First-principles data

Task: estimate the PBE+D3 result for ZrCl3 (P63/mcm).
Answer: spin moment of Zr 0.00 μB